Calculated properties

ScGaN2 (space group R-3m), +2% uniaxial strain along [0001] by DFT-PBEsol → min. optical phonon freq. at Γ (imag. as negative) 122.5 cm-1, isotropic average of the lattice thermal conductivity tensor at 300 K 9.043 W/mK, lattice thermal conductivity κ_⊥ (normal to c) at 300 K 9.849 W/mK, lattice thermal conductivity parallel to c (300 K) 7.431 W/mK, isotropic average of the lattice thermal conductivity tensor at 300 K in the absence of isotopic disorder 9.080 W/mK
CdPb3Te4 (space group Pmm2), on the lattice of CdHg3Te4 by DFT (r2SCAN) → min. optical phonon freq. at Γ (imag. as negative) -39.78 cm-1
TiGa2Al (space group I4/mmm) by hybrid DFT (HSE06) → min. optical phonon freq. at Γ (imag. as negative) 145.5 cm-1
In5Ga2P3As4 (space group #160) by DFT (r2SCAN) → min. optical phonon freq. at Γ (imag. as negative) 28.64 cm-1, isotropic average of the lattice thermal conductivity tensor at 300 K 15.09 W/mK, lattice thermal conductivity κ_⊥ (normal to c) at 300 K 16.18 W/mK, lattice thermal conductivity parallel to c (300 K) 12.90 W/mK, isotropic average of the lattice thermal conductivity tensor at 300 K in the absence of isotopic disorder 15.15 W/mK
PbS (space group P4/nmm) by rVV10 → min. optical phonon freq. at Γ (imag. as negative) 54.80 cm-1
HfPtPd2 (space group #123) by DFT-PBEsol → min. optical phonon freq. at Γ (imag. as negative) 108.9 cm-1
BaPdTe (space group P-6m2) by DFT-PBEsol → min. optical phonon freq. at Γ (imag. as negative) 60.27 cm-1
WC-type MoP, -1% biaxial strain in the (11-20) plane by HISS → min. optical phonon freq. at Γ (imag. as negative) 444.5 cm-1
CrPd4 (space group #87) by hybrid DFT (HSE06) (remark: not the ground state) → min. optical phonon freq. at Γ (imag. as negative) -255.0 cm-1
Hf2PtNiGe2 (space group #160) by DFT-PBEsol → min. optical phonon freq. at Γ (imag. as negative) 87.13 cm-1
Ni3In2Ge (space group #191) by hybrid DFT (HSE06) → min. optical phonon freq. at Γ (imag. as negative) 32.65 cm-1
AlSiCN (space group #156), +2.4% biaxial strain in the (0001) plane, other dimensions held by DFT (r2SCAN) → min. optical phonon freq. at Γ (imag. as negative) 259.3 cm-1, mean electronic dielectric constant ε_∞ 5.456, directionally averaged long-wavelength refractive index 2.336, optical birefringence (extraordinary minus ordinary) -0.027
Ge2Se3 (space group R-3m) by DFT (LDA) → min. optical phonon freq. at Γ (imag. as negative) 57.86 cm-1
Y2NS (space group #160) by PET-OMat-S (machine-learned potential) → min. optical phonon freq. at Γ (imag. as negative) 139.3 cm-1
K6O2S (space group #162) by hybrid DFT (HSE06) → min. optical phonon freq. at Γ (imag. as negative) 43.26 cm-1
BaGeAs2O8 (space group #12), -1% biaxial strain in the (001) plane by DFT (r2SCAN) → min. optical phonon freq. at Γ (imag. as negative) 70.50 cm-1